First-principles data

Task: estimate the DFT-r2SCAN result for Ta2NiPd3Au2 (C222).
Answer: electronic DOS in a window of about ±0.4 eV centered on the Fermi energy 0.599 states/eV per atom, Voigt–Reuss–Hill shear modulus 68.78 GPa, Hill Young's modulus EH 187.1 GPa, mixing enthalpy with respect to I4/mmm TaPd2Au and I4/mmm TaNi2Au 25.46 meV per atom, polycrystalline Poisson's ratio ν (Hill average) 0.360 and polycrystalline longitudinal sound velocity 4.524 km/s

Task: estimate the DFT-HSE06 result for a neutral missing silicon atom (site 6 of 6) in SnSi3C (R3m) (40-atom cell).
Answer: electronic DOS in a window of about ±0.4 eV centered on the Fermi energy 0.111 states/eV per atom

Q: What does HISS give for a gold dopant on a palladium site in PdAl (P213) (1 in 16)?
A: The electronic DOS in a window of about ±0.4 eV centered on the Fermi energy is 0.170 states/eV per atom.

Task: estimate the WC result for Ti6PdSb (Pm-3).
Answer: electronic DOS in a window of about ±0.4 eV centered on the Fermi energy 1.198 states/eV per atom

Task: estimate the DFT-HSE06 result for body-centered cubic vanadium.
Answer: electronic DOS in a window of about ±0.4 eV centered on the Fermi energy 1.274 states/eV per atom

Q: What does HSEsol give for a neutral missing silver atom in Pd2AgSn (P4/mmm) (32-atom cell)?
A: The electronic DOS in a window of about ±0.4 eV centered on the Fermi energy is 0.371 states/eV per atom.

Task: estimate the SOGGA result for a ruthenium dopant on a cobalt site in Fe3Co4Al (P4/mmm) (1 in 16).
Answer: electronic DOS in a window of about ±0.4 eV centered on the Fermi energy 0.699 states/eV per atom, spin polarisation near the Fermi level -42.07 % and maximum atom-resolved spin moment 2.772 μ_B

Q: What does HSE06+D3(BJ) give for Hf2TiTe6 (P-3m1)?
A: The electronic DOS in a window of about ±0.4 eV centered on the Fermi energy is 0.202 states/eV per atom.

Q: What does DFT (LDA) give for NbMn8Ru3 (P3m1)?
A: The electronic DOS in a window of about ±0.4 eV centered on the Fermi energy is 1.169 states/eV per atom.

Q: What does r2SCAN+rVV10 give for a neutral Y vacancy (site 1 of 2) in Y3VPd12 (P4/mmm) (32-atom cell)?
A: The electronic DOS in a window of about ±0.4 eV centered on the Fermi energy is 0.688 states/eV per atom.

Q: What does HISS give for TiMoPd6 (Pmm2)?
A: The electronic DOS in a window of about ±0.4 eV centered on the Fermi energy is 0.457 states/eV per atom.

Task: estimate the r2SCAN+SOC result for a neutral missing germanium atom (next to 6 Nb and 3 Pd) in NbPdGe (P-62m) (27-atom cell).
Answer: electronic DOS in a window of about ±0.4 eV centered on the Fermi energy 0.657 states/eV per atom